Computed values

Compound	Case	Theory	Remark	Result
Zr₀.₅₁Al₀.₂₈Si₀.₂₁ glass	-	DFT (r2SCAN)	a learned potential made the glass	Kubo-Greenwood resistivity at 300 K 226 μΩ cm
amorphous Ge25Si18Te39S18	-	r²SCAN with HSE06's shift	a learned potential made the glass	refractive index at 1550 nm 3.215
zirconium-silicon-oxygen glass (16.7 at.% Zr, 16.7 at.% Si and 66.7 at.% O)	electrons trapped by the film itself	hybrid DFT (HSE06)	this method failed its lab check; a learned potential made the glass	standard deviation over sites of the transition level above valence band (0/-1) 0.16 eV; standard deviation over sites of the transition level above valence band (-1/-2) 0.47 eV; standard deviation over sites of the transition level above valence band (0/-2) 0.26 eV
an amorphous solid of 50.4% CaO, 27.3% Al2O3, 9.2% BaO, 2.2% Y2O3, 4.8% B2O3, 6.2% MgO by moles	-	r²SCAN+rVV10	a learned potential made the glass; this method failed its lab check; its conductivities tend to be low	Allen-Feldman thermal conductivity at 300 K 0.896 W/(m K); thermal diffusivity at 300 K 0.410 mm²/s
In₀.₇₄Si₀.₁₈Sn₀.₀₈O₁.₆₃ glass	-	r²SCAN+rVV10	a learned potential made the glass	density 6.13 g/cm³
Si₀.₈₇Ca₀.₁₃Ox glass	-	r²SCAN+rVV10	a learned potential made the glass	mean Born charge (Ca) 2.29 e; mean Born charge (O) -1.64 e; mean Born charge (Si) 3.18 e
Ta₀.₅₅Ge₀.₂₅Si₀.₁₄Nb₀.₀₆O₂.₃₁ glass	-	DFT (r2SCAN)	a learned potential made the glass	static dielectric constant 12.563
Se₀.₃₉Te₀.₃₉Ge₀.₂₂ glass	-	r²SCAN+rVV10	a learned potential made the glass	density 4.82 g/cm³
amorphous Zr66Al21Ta13 oxide	-	r²SCAN with HSE06's shift	a learned potential made the glass	calculated Tauc gap 5.021 eV; refractive index at 633 nm 2.131
indium tin zinc oxide glass (Sn/(In+Sn+Zn) = 0.34, Zn/(In+Sn+Zn) = 0.32)	-	r²SCAN+rVV10	a learned potential made the glass; this method failed its lab check; its conductivities tend to be low	Allen-Feldman thermal conductivity (100 K) 0.444 W/(m K); Allen-Feldman thermal conductivity (150 K) 0.583 W/(m K); Allen-Feldman thermal conductivity (200 K) 0.679 W/(m K); Allen-Feldman thermal conductivity (250 K) 0.745 W/(m K); Allen-Feldman thermal conductivity (400 K) 0.847 W/(m K); Allen-Feldman thermal conductivity (500 K) 0.877 W/(m K)
Ge₀.₄₈Te₀.₃₄Se₀.₁₈ glass	-	r²SCAN+rVV10	a learned potential made the glass	density 5.24 g/cm³
amorphous Sb51Si13Te36	-	r²SCAN+rVV10	a learned potential made the glass	density 5.55 g/cm³
amorphous Ta74Si18Ge8 oxide	-	r²SCAN+rVV10	a learned potential made the glass	harmonic heat capacity (500 K) 0.395 J/(g K); harmonic heat capacity (600 K) 0.412 J/(g K)
SiNH glass (atomic ratio Si:N:H = 36.4:37.7:26, 2.3 g/cm3)	-	r²SCAN+rVV10	a learned potential made the glass	harmonic heat capacity (100 K) 0.206 J/(g K); harmonic heat capacity (150 K) 0.367 J/(g K); harmonic heat capacity (200 K) 0.521 J/(g K); harmonic heat capacity (250 K) 0.664 J/(g K); harmonic heat capacity (300 K) 0.789 J/(g K); harmonic heat capacity (400 K) 0.982 J/(g K)
amorphous B59N30H11 at 1.821 g/cm³	-	r²SCAN+rVV10	a learned potential made the glass	pressure -0.9 GPa
amorphous Si62Na20Li18 oxide	-	r²SCAN+rVV10	a learned potential made the glass; this method failed its lab check; its conductivities tend to be low	Allen-Feldman thermal conductivity (600 K) 1.02 W/(m K)
hafnium-silicon-oxygen glass (16.7 at.% Hf, 16.7 at.% Si and 66.7 at.% O)	interstitial Na, mean over sites	DFT (r2SCAN)	the same calculation in HSE06 failed its lab check; a learned potential made the glass	transition level above valence band (+1/0) 4.21 eV
indium tin gallium oxide glass (Sn/(In+Sn+Ga) = 0.24, Ga/(In+Sn+Ga) = 0.12)	-	r²SCAN+rVV10	a learned potential made the glass; this method failed its lab check; its conductivities tend to be low	Allen-Feldman thermal conductivity at 300 K 0.787 W/(m K); thermal diffusivity at 300 K 0.317 mm²/s
Se₀.₆₄Sb₀.₂Si₀.₁₆ glass	-	r²SCAN+rVV10	a learned potential made the glass	density 4.29 g/cm³
germanium-oxygen glass (33.3 at.% Ge and 66.7 at.% O)	P at the O position, mean over sites	hybrid DFT (HSE06)	this method missed its lab check; a learned potential made the glass	vertical level above valence band (charge 0 to +1) 1.08 eV; vertical level below conduction band (charge 0 to +1) 4.13 eV; vertical level above valence band (charge -1 to 0) 2.27 eV; vertical level below conduction band (charge -1 to 0) 2.96 eV
Co₀.₅₇P₀.₂₅Ta₀.₁₈ glass	-	DFT (r2SCAN)	a learned potential made the glass	harmonic heat capacity (100 K) 0.171 J/(g K); harmonic heat capacity (150 K) 0.233 J/(g K); harmonic heat capacity (200 K) 0.269 J/(g K); harmonic heat capacity (250 K) 0.290 J/(g K); harmonic heat capacity (300 K) 0.302 J/(g K); harmonic heat capacity (400 K) 0.317 J/(g K)
Ga₀.₆₅Zn₀.₃₅O₁.₃₃ glass	-	DFT (r2SCAN)	a learned potential made the glass	static dielectric constant 12.319
amorphous As40Sb12S48	-	hybrid DFT (HSE06)	a learned potential made the glass	calculated gap without tail states 2.230 eV
amorphous Hf2Si2O5N2	F on N's site, mean over sites	hybrid DFT (HSE06)	this method missed its lab check in oxides; a learned potential made the glass; only 1 of 6 sites gave a value	vertical level above valence band (charge +2 to +1) 4.06 eV; vertical level below conduction band (charge +2 to +1) 0.58 eV
Se₀.₄₉Ge₀.₂₈Si₀.₂₃ glass	-	r²SCAN+rVV10	a learned potential made the glass; this method failed its lab check; its conductivities tend to be low	Allen-Feldman thermal conductivity at 300 K 0.180 W/(m K); thermal diffusivity at 300 K 0.131 mm²/s
aluminum-hafnium-oxygen glass (25 at.% Al, 12.5 at.% Hf and 62.5 at.% O)	S at the O position, mean over sites	hybrid DFT (HSE06)	this method failed its lab check; a learned potential made the glass	effective correlation energy U (charge +1) -0.98 eV
BNH glass (atomic ratio B:N:H = 67:9:24, 1.426 g/cm3)	-	r²SCAN+rVV10	a learned potential made the glass; this method failed its lab check; its conductivities tend to be low	Allen-Feldman thermal conductivity (600 K) 0.827 W/(m K)
aluminum-nitrogen glass (50 at.% Al and 50 at.% N)	Si at the Al position	hybrid DFT (HSE06)	this method failed its lab check in oxides; a learned potential made the glass	standard deviation over sites of the transition level above valence band (0/-1) 0.39 eV; standard deviation over sites of the transition level above valence band (+1/-1) 0.21 eV
amorphous Zr47Si29Y24 oxide	-	r²SCAN+rVV10	a learned potential made the glass	Cahill-Pohl minimum thermal conductivity at 300 K 1.0 W/(m K); Cahill-Pohl minimum thermal conductivity at high temperature 1.2 W/(m K); longitudinal speed of sound 5.83 km/s; transverse speed of sound 3.03 km/s
silicon calcium oxynitride glass (Si₀.₆₈Ca₀.₃₂O₀.₅₁₇N₀.₇₇₅)	-	r²SCAN+rVV10	a learned potential made the glass; this method failed its lab check; its conductivities tend to be low	Allen-Feldman thermal conductivity (600 K) 1.21 W/(m K)
W₀.₆₅Al₀.₁₉Ni₀.₁₆ glass	-	DFT (r2SCAN)	a learned potential made the glass; some cells are partly ordered; not converged	thermopower at 300 K 1.0 μV/K
amorphous B70N30 at 3.190 g/cm³	-	r²SCAN+rVV10	a learned potential made the glass; the glass is under strong stress	pressure 26.4 GPa